Calculated properties

Ti4MoN4 (titanium molybdenum nitride) (I4/m), (101) surface, film thickness 10.7 Å by HSE -> work function 2.9 eV